Calculated properties

According to r2SCAN+rVV10, Sr substituting for Ca in CaNi2P2O8 (space group R-3, rhombohedral) (1 out of 4) has a M_tot per cell of 0.000 Bohr magnetons and a maximum atom-resolved spin moment of 1.697 Bohr magnetons.
According to HISS, the (110) facet of RuNiCuAl2 (space group I4mm, tetragonal) (slab thickness = 8.4 Å) has an electronic DOS in a window of about ±0.2 eV centered on the Fermi energy of 0.287 states/eV per atom.
At the SCAN+rVV10 level, the (10-10) facet of MnIr3Al2 (space group P-3m1, trigonal) (slab thickness = 14.7 Å) shows a net spin moment of 0.69 μB/atom.
At the HSE06 hybrid DFT level, the (100) surface of Mg2Zn3Se5 (space group I-4m2) (8.1 Å film) shows a calculated direct gap Eg,dir of 3.151 eV.
According to r2SCAN meta-GGA, the (11-20) facet of PtAu3 (space group P-6m2, hexagonal) (slab thickness = 4.2 Å) (remark: doubtful) has an electronic DOS in a window of about ±0.2 eV centered on the Fermi energy of 0.591 states/eV per atom.
According to DFT (PBEsol), Sc2O (space group I41/amd) has a cell volume per atom of 15.1 Å3/atom.
According to r2SCAN+rVV10, CrAu8 (space group I4/mmm, tetragonal) has an electronic DOS in a window of about ±0.4 eV centered on the Fermi energy of 0.321 states/eV per atom, a spin polarization near the Fermi level of 0.66 % and a maximum atom-resolved spin moment of 3.978 Bohr magnetons.
At the HISS level, RuNi4Al5 (space group C2/m, monoclinic) shows an electronic DOS in a window of about ±0.2 eV centered on the Fermi energy of 0.296 states/eV per atom.
At the DFT-LDA level, a neutral Mo vacancy defect in TiMo2Ge6 (space group C222, orthorhombic) (36-atom supercell, elemental reference states) (remark: doubtful: it includes the strain energy of another functional's geometry) shows an energy of formation of 1.94 eV.
According to BLYP, the (110) facet of CsSnSb (space group C2/m, monoclinic) (slab thickness = 8.4 Å) has an electron affinity χ of 2.89 eV.
At the optB88-vdW level, a neutral Sb vacancy defect in LaPtSb (space group P63mc, hexagonal) (periodic cell with 24 atoms) shows an electronic DOS in a window of about ±0.4 eV centered on the Fermi energy of 0.335 states/eV per atom.
According to DFT (PBEsol), a neutral Ru-on-Si antisite (11-fold site) in Ru2Ni5Ge2Si2 (space group P3m1) (33-atom cell, from the pure elements) has an energy of formation of 2.74 eV.
According to DFT (PBEsol), the (10-10) facet of Li2BaMg2Si2 (space group R-3m, rhombohedral) (slab thickness = 3.9 Å) has a specific surface energy of 0.87 J/m^2.
According to HISS, WCrB (space group Immm) has an electronic DOS in a window of about ±0.2 eV centered on the Fermi energy of 0.369 states/eV per atom.
According to HSE06 hybrid DFT, Pt substituting for Ta in wolframite InTaO4 (25% Pt substitution) has an a-axis length of 4.805 Å, a b-axis lattice constant of 5.769 Å, a c-axis length of 5.203 Å, an average distance from the impurity site to the 6 nearest atoms of 1.973 Å and a volume change per atom of -0.437 %.
At the DFT (PBEsol) level, MgCo2As2 (space group Fmmm, orthorhombic) shows an electronic DOS in a window of about ±0.4 eV centered on the Fermi energy of 0.585 states/eV per atom, a spin polarization near the Fermi level of -0.55 %, an arithmetic mean of the Voigt and Reuss shear moduli of 32.27 GPa, a Young's modulus E in the Hill approximation of 88.93 GPa, a maximum atom-resolved spin moment of 0.505 Bohr magnetons and a polycrystalline Poisson's ratio ν (Hill average) of 0.378.